First-principles data

| Compound | Symmetry | System | Theory | Remark | Substitution energy [eV] |
|---|---|---|---|---|---|
| K$_3$CrO$_8$ | I-42m | K-site Rb (12-fold site), 1 of 6 replaced | r²SCAN | - | 0.11 |
| CoNi | I4_1/amd | substitutional platinum impurity at the cobalt site (Pt_Co), 1 out of 16 | r²SCAN+rVV10 | - | -0.15 |
| CrMn2Co | Fm-3m | Ni substituting for Co, 1 in 8 | BEEF-vdW | doubtful: it includes the strain energy of another functional's geometry | 0.34 |
| MoSi2-type Au2Al | - | substitutional zinc impurity at the aluminum site (Zn_Al), 1 out of 16 | PET-OMAD-S (machine-learned potential) | - | 0.53 |
| HgZnTe2 | Pmn2_1 | substitutional bismuth impurity at the tellurium site (Bi_Te) (next to 3 Hg and 1 Zn), 1 out of 16 | r²SCAN+rVV10 | - | 1.49 |
| Sn2GeSi5 | P3m1 | substitutional antimony impurity at the germanium site (Sb_Ge) (site 2 of 2), 1 out of 6 | PET-OMat-S (machine-learned potential) | - | 0.58 |
| Hf3N4 | C2/m | Zr substituting for Hf (site 2 of 2), 1 in 12 | GGA-PBEsol | - | 0.15 |
| In6AsSb5 | P-1 | substitutional silicon impurity at the antimony site (Si_Sb) (site 3 of 3), 1 out of 10 | r²SCAN+SOC | doubtful: it includes the strain energy of another functional's geometry | 1.12 |
| Ag5Cu | P-3m1 | substitutional lithium impurity at the copper site (Li_Cu), 1 out of 4 | GGA-PBEsol | - | -0.72 |
| Y5Pt2Ag | Fmmm | Co substituting for Pt, 1 in 8 | GGA-PBEsol | - | 2.15 |
| AgHg2GaS4 | I-42m | substitutional copper impurity at the silver site (Cu_Ag), 1 out of 4 | GGA-PBEsol | - | -0.14 |
| In3Ga5P7As | Pmm2 | Al substituting for Ga (site 4 of 5), 1 in 10 | N12 | doubtful: it includes the strain energy of another functional's geometry | -0.06 |
| Ba2TiOF6 | Cc | substitutional chlorine impurity at the fluorine site (Cl_F) (site 2 of 6), 1 out of 24 | r²SCAN | doubtful: it includes the strain energy of another functional's geometry | 2.72 |
| K5AuP2 | P6_3/mmc | substitutional cesium impurity at the potassium site (Cs_K) (next to 7 K and 4 P), 1 out of 30 | GGA-PBEsol | - | 0.03 |
| Au7Cu2 | P-62m | substitutional lithium impurity at the gold site (Li_Au) (12-fold site), 1 out of 21 | HSE | - | -1.20 |
| VAl2 | Fddd | substitutional zinc impurity at the aluminum site (Zn_Al) (next to 8 Al and 4 V), 1 out of 32 | GGA-PBEsol | doubtful: it relaxed to a cell whose proportions differ from the given one's by over 8% | 0.06 |
| MgAl2Se4 | I-42m | substitutional bromine impurity at the selenium site (Br_Se), 1 out of 20 | r²SCAN | - | 1.77 |
| Cd2SnO4 | Pbam | substitutional iridium impurity at the cadmium site (Ir_Cd), 1 out of 8 | r²SCAN | - | 4.07 |
| rhombohedral BiAlO3 | R3c | substitutional phosphorus impurity at the aluminum site (P_Al), 1 out of 8 | HSE | - | 6.09 |
| InGa2Al4N7 | R3m | Se substituting for N (site 5 of 7), 1 in 21 | HSE | doubtful: it includes the strain energy of another functional's geometry | 4.04 |
| SrLa5Au6 | C2/m | substitutional silver impurity at the gold site (Ag_Au) (next to 6 Au, 6 La and 2 Sr), 1 out of 18 | PET-MAD-S 1.6 (machine-learned potential) | - | 1.11 |
| half-Heusler TiPtGe | - | substitutional chromium impurity at the germanium site (Cr_Ge), 1 out of 8 | SevenNet-0+D3(BJ) (machine-learned potential) | - | 2.56 |
| Ca2BiSbO6 | R-3 | substitutional tungsten impurity at the antimony site (W_Sb), 1 out of 4 | optB88-vdW | doubtful: it includes the strain energy of another functional's geometry | -1.76 |
| BaPt2 | Fd-3m | substitutional iron impurity at the platinum site (Fe_Pt), 1 out of 16 | DFT-LDA | doubtful: it includes the strain energy of another functional's geometry | 2.07 |
| wurtz-stannite Cu2CdSiS4 | - | substitutional niobium impurity at the cadmium site (Nb_Cd), 1 out of 4 | HSE | - | 1.69 |
| InGa3S4 | R3m | substitutional tin impurity at the gallium site (Sn_Ga) (site 1 of 3), 1 out of 12 | PET-OMat-S+D3(BJ) (machine-learned potential) | - | 1.02 |
| Ba2Pt4Ga3Sb | C222 | substitutional yttrium impurity at the barium site (Y_Ba), 1 out of 6 | r²SCAN+D3(BJ)-ATM | - | -0.18 |
| Mg2AgInSe4 | I-42m | substitutional silicon impurity at the indium site (Si_In), 1 out of 5 | DFT-LDA | doubtful: it includes the strain energy of another functional's geometry | 1.57 |
| Co3Ni | I4/mmm | substitutional gallium impurity at the cobalt site (Ga_Co) (site 2 of 2), 1 out of 24 | r²SCAN | - | -0.27 |
| InGa4Al3As8 | Pm | substitutional mercury impurity at the aluminum site (Hg_Al) (site 1 of 3), 1 out of 6 | PET-OMAD-S (machine-learned potential) | - | 1.56 |
| La2Au3ZnGa4 | P-4m2 | substitutional indium impurity at the gallium site (In_Ga) (site 1 of 3), 1 out of 16 | SOGGA | doubtful: it includes the strain energy of another functional's geometry | 0.40 |
| Pt3Al | Pm-3m | Ga substituting for Pt, 1 in 24 | r²SCAN+rVV10 | - | -0.98 |